Computed values

Al3Rh2La2 (space group C2/m, no. 12) | r²SCAN | density of states at the Fermi level: 0.59 per eV per atom
Ti5ON4 (space group Immm, no. 71) | r²SCAN | density of states at the Fermi level: 0.50 per eV per atom
Sn2Pt9Rh (space group P4/mmm, no. 123) | r²SCAN | density of states at the Fermi level: 0.90 per eV per atom
AlIr4Sr2Si3 (space group P-4m2, no. 115) | r²SCAN | density of states at the Fermi level: 0.37 per eV per atom
Re4YSi2 (space group P4_2/mnm, no. 136) | r²SCAN | density of states at the Fermi level: 0.49 per eV per atom
AuRh3La2Sb4 (space group P-4m2, no. 115) | r²SCAN | density of states at the Fermi level: 0.39 per eV per atom
InGa4Bi (space group P6/mmm) | r²SCAN | density of states at the Fermi level: 0.41 per eV per atom
Ga2ZnAuY (space group I-4m2, no. 119) | r²SCAN | density of states at the Fermi level: 0.33 per eV per atom
Al3CoTi2 (space group P6_3/mmc, no. 194) | r²SCAN | density of states at the Fermi level: 0.44 per eV per atom
Al3CuCa3 (space group C2/m, no. 12) | r²SCAN | density of states at the Fermi level: 0.64 per eV per atom
Ta4Nb3Au2 (space group C2/m) | r²SCAN | density of states at the Fermi level: 0.84 per eV per atom
InRhLa (space group C2/m, no. 12) | r²SCAN | density of states at the Fermi level: 0.53 per eV per atom
SnHg2Rb2I4 (space group I4/mmm, no. 139) | r2SCAN+rVV10 | density of states at the Fermi level: 0.051 per eV per atom
Ti2AuSn (space group I4/mmm) | r²SCAN | density of states at the Fermi level: 0.24 per eV per atom
PtNiLa2N (space group P4/mmm, no. 123) | r²SCAN | density of states at the Fermi level: 0.64 per eV per atom
AlCuSm (space group P-62m, no. 189) | r²SCAN | density of states at the Fermi level: 0.63 per eV per atom